Calculated properties

Task: estimate the r2SCAN+U+rVV10 result for monoclinic CoF$_{3}$O in C2/m, #12.
Answer: largest local spin moment inside an integration sphere 3.08 μB

Q: What does r2SCAN give for orthorhombic Mg$_{3}$Pd$_{5}$ in Cmmm, #65?
A: The elastic stiffness C11 is 140 GPa, the elastic stiffness C12 is 118 GPa, the elastic stiffness C13 is 108 GPa, the elastic stiffness C22 is 175 GPa, the elastic stiffness C23 is 81.3 GPa and the elastic stiffness C33 is 176 GPa.

Task: estimate the r2SCAN shifted to the HSE06 gap result for monoclinic AsIrSb in P2$_{1}$/c, #14.
Answer: theoretical absorption onset energy minus bandgap 0.65 eV, direct optical absorption onset E$_{onset}$ at 10 μm⁻¹ 1.33 eV, absorption coefficient at 589 nm from direct transitions 36 per μm and ideal solar cell efficiency for a 0.5 μm thick absorber with direct absorption only 10.4 %

Task: estimate the r2SCAN+rVV10 result for triclinic C$_{10}$H$_{8}$N$_{14}$O$_{10}$ in P-1, #2.
Answer: density of states effective mass for electrons 13 mₑ, conduction band effective density of states N$_{c}$ at 300 K 1.1e+21 cm^-3, splitting between the lowest and second-lowest conduction bands 0.02 eV, effective hole mass 2.3 mₑ, m$_{h}$* (DOS) 2.6 mₑ and N$_{V}$ (300 K) 1e+20 cm^-3

Q: What does r2SCAN+U+rVV10 give for rhombohedral Cl$_{4}$CrCsH$_{18}$N$_{6}$O$_{8}$ in R-3, #148?
A: The electron eff. mass (ab plane) is 12 mₑ.

Task: estimate the r2SCAN result for rhombohedral Au$_{2}$Pt in R-3m, #166.
Answer: ⟨q$_{Bader}$⟩(Pt) -0.07 e and ⟨q$_{Bader}$⟩(Au) 0.03 e

Q: What does r2SCAN give for Nb2SnC in C2/m?
A: The position of the reflectivity dip is 480 nm and the reflectance R(λ$_{dip}$) is 45 %.

Q: What does r2SCAN+rVV10 shifted to the HSE06 gap give for triclinic Cs$_{2}$SeTe$_{2}$Ti in P-1, #2?
A: The long-wavelength refractive index is 2.23, the high-frequency dielectric constant ε$_{∞}$ is 4.97, the refractive index n (λ = 589 nm) is 2.51, the birefringence in the long-wavelength limit is 0.327, the Δn(589 nm) is 0.632 and the direct optical absorption onset E$_{onset}$ at 1 μm⁻¹ is 1.74 eV.

Task: estimate the r2SCAN result for monoclinic Pt$_{2}$Rh$_{3}$Ru$_{2}$ in C2/m, #12 (remark: metallic, and in good metals electrons carry most of the heat).
Answer: K/G 1.79, longitudinal speed of sound 5.83 km/s, shear wave velocity 3.30 km/s, mean sound velocity v$_{m}$ 3.67 km/s, Debye characteristic temperature 452 K and minimal lattice thermal conductivity (k$_{min}$) 1.2 W m-1 K-1

Q: What does r2SCAN+U give for tetragonal Ca$_{2}$F$_{6}$Ni in P4$_{2}$/mnm, #136?
A: The average electron effective mass is 43.00 mₑ.

Task: estimate the r2SCAN+U result for tetragonal BaO$_{7}$Rb$_{2}$U$_{2}$ in I4/mmm, #139.
Answer: formation energy per atom -3.16 eV/atom

Task: estimate the r2SCAN+U result for NiSbBO5 in C2/c.
Answer: mean atomic volume 10.0 Å^3/atom

Q: What does r2SCAN give for tetragonal Ag$_{2}$BaF$_{8}$ in I-4, #82?
A: The mean atomic volume is 15.6 Å^3/atom.

Task: estimate the r2SCAN result for Ba2CuZn2 in C2/m.
Answer: ⟨q$_{Bader}$⟩(Ba) 1.09 e, ⟨q$_{Bader}$⟩(Cu) -0.73 e and ⟨q$_{Bader}$⟩(Zn) -0.73 e

Task: estimate the r2SCAN result for tetragonal AgGa$_{5}$Zn$_{8}$ in I-4, #82.
Answer: formation energy per atom 0.08 eV/atom

Task: estimate the r2SCAN+rVV10 result for tetragonal Au$_{3}$Sb$_{4}$Sr$_{2}$Zn in P-4m2, #115.
Answer: NN Au–Sb separation 2.64 Å, NN Zn–Sb separation 2.78 Å and NN Sr–Sb separation 3.59 Å